## clean RuAl(110) surface, ordered monolayer of the thiol C11H25NS (R-SH → RS* + ½ H2, R = 11-aminoundecyl), 3.99 molecules/nm², 1 per cell
BEEF-vdW on rev-vdW-DF2 geometries results
remark: not checked against measurements; r2SCAN+rVV10's magnetism here may be an artefact
reaction energy per molecule relative to the uncoated surface and gas-phase molecules (negative = favorable): -2.55 eV
work function Φ of the uncoated substrate: 4.91 eV

## bare tetragonal SrTiO3(001), SrO-ended, ordered monolayer of the amine C10H6F17N (R-NH2 → RNH2*, R = 1H,1H,2H,2H-perfluorodecyl), 2.2 molecules/nm², 2 per cell
BEEF-vdW on rev-vdW-DF2 geometries results
remark: not checked against measurements
reaction energy per molecule relative to the uncoated surface and gas-phase molecules (negative = favorable): -1.32 eV

## pristine Ni(111), ordered monolayer of the phosphonic acid C8H19O3P (R-PO(OH)2 → RPO3* + H2, R = octyl), 3.85 molecules/nm², 1 per cell
BEEF-vdW on rev-vdW-DF2 geometries results
remark: not checked against measurements
reaction energy per molecule relative to the uncoated surface and gas-phase molecules (negative = favorable): -0.41 eV
work function Φ of the uncoated substrate: 5.28 eV

## bare rutile TiO2(110), ordered monolayer of the phosphonic acid C6H6F9O3P (R-PO(OH)2 → RPO3H* + H*, R = 1H,1H,2H,2H-perfluorohexyl, H* on a surface anion), 2.61 molecules per nm², 1 per cell
optB88-vdW on rev-vdW-DF2 geometries results
remark: not checked against measurements; sensitive to the slab's thickness
reaction energy per molecule relative to the uncoated surface and gas-phase molecules (negative = favorable): -3.38 eV

## bare Rh(111), ordered monolayer of the carboxylic acid C13H10O2 (R-COOH → RCOO* + ½ H2, R = biphenyl-4-yl), 3.22 molecules per nm², 1 per cell
BEEF-vdW on rev-vdW-DF2 geometries results
remark: not checked against measurements
reaction energy per molecule relative to the uncoated surface and gas-phase molecules (negative = favorable): -0.99 eV
work function Φ of the uncoated substrate: 5.37 eV

## bare Al(111), ordered monolayer of the thiol C12H23F3S (R-SH → RS* + ½ H2, R = 12,12,12-trifluorododecyl), 4.84 molecules per nm², 1 per cell
r2SCAN+rVV10 on rev-vdW-DF2 geometries results
remark: not checked against measurements; a thicker slab binds a little more weakly
reaction energy per molecule relative to the uncoated surface and gas-phase molecules (negative = favorable): -2.09 eV

## pristine Cu(100), ordered monolayer of the alcohol C10H5F17O (R-OH → RO* + ½ H2, R = 1H,1H,2H,2H-perfluorodecyl), 2.63 molecules/nm², 1 per cell
rev-vdW-DF2 results
remark: not checked against measurements
reaction energy per molecule relative to the uncoated surface and gas-phase molecules (negative = favorable): -1.05 eV
monolayer formation energy per unit area from the uncoated surface and the gas (negative if favourable): -2.7 eV/nm²
work function Φ of the uncoated substrate: 4.81 eV

## bare hexagonal La2O3(0001), ordered monolayer of the phosphonic acid C12H27O3P (R-PO(OH)2 → RPO3H* + H*, R = dodecyl, H* on a surface anion), 2.99 molecules per nm², 2 per cell
BEEF-vdW on rev-vdW-DF2 geometries results
remark: not checked against measurements; protons moved, so the layer isn't quite the equation's product; includes a rearrangement of the surface
reaction energy per molecule relative to the uncoated surface and gas-phase molecules (negative = favorable): -3.83 eV

## pristine Ta(110), ordered monolayer of the carboxylic acid C12H22O2 (R-COOH → RCOO* + ½ H2, R = undec-10-enyl), 5.21 molecules/nm², 2 per cell
optB88-vdW on rev-vdW-DF2 geometries results
remark: not checked against measurements; a carboxylate has bent over, and binds through its carbon too
reaction energy per molecule relative to the uncoated surface and gas-phase molecules (negative = favorable): -4.30 eV